rhombohedral Ta₃NbMoS₁₀ (R3m), V_S× center (site 6 of 10), 45-atom cell, from the pure elements
functional: DFT-LDA
remark: doubtful: it includes the strain energy of another functional's geometry
E_form: 3.14 eV

mercury indium sulfide thiospinel, V_S× center, 28-atom cell, from the pure elements
functional: r2SCAN+D4+SOC
E_form: 1.86 eV

monoclinic Rb₂Cd₂SSe₂ (C2/m), S_Se× center, 28-atom cell, from the pure elements
functional: DFT-LDA
remark: doubtful: it includes the strain energy of another functional's geometry
E_form: -0.09 eV

Sc4ZrO (P-1), neutral Sc vacancy (14-fold site), 36-atom cell, from the pure elements
functional: r2SCAN+SOC
remark: doubtful: it includes the strain energy of another functional's geometry
E_form: 2.19 eV

cubic TiNb₁₅ (Pm-3m), V_Nb× center (site 1 of 4), 32-atom cell, Ti-rich
functional: r²SCAN
E_form: 2.55 eV

WPd6Zn (P4/mmm), neutral Pd vacancy (next to 8 Pd, 2 W and 2 Zn), 32-atom cell, from the pure elements
functional: r2SCAN+SOC
remark: doubtful: it includes the strain energy of another functional's geometry
E_form: 1.91 eV

Sc2HfS4 (Cmmm), neutral S vacancy (4-fold site), 28-atom cell, from the pure elements
functional: vdW-DF-C09
remark: doubtful: it includes the strain energy of another functional's geometry
E_form: 4.80 eV

tetragonal ScZrRuAg (P4mm), V_Ru× center, 32-atom cell, from the pure elements
functional: GGA-PBEsol
E_form: 1.95 eV

Sc4Rh3Cu (P4/mmm), neutral Cu-on-Sc antisite (14-fold site), 32-atom cell, from the pure elements
functional: r²SCAN
E_form: 1.66 eV

monoclinic H₂ZnSO₅ (C2/c), V_Zn× center, 36-atom cell, from the pure elements
functional: mBEEF
remark: doubtful: it includes the strain energy of another functional's geometry
E_form: 7.22 eV

NiSbAs (Pmn21), neutral Sb-on-Ni antisite, 24-atom cell, from the pure elements
functional: SOGGA
remark: doubtful: it includes the strain energy of another functional's geometry
E_form: 1.79 eV

tetragonal Pd₉CuIn₂ (P4/mmm), V_In× center, 24-atom cell, from the pure elements
functional: PET-OMat-S (machine-learned potential)
E_form: 3.07 eV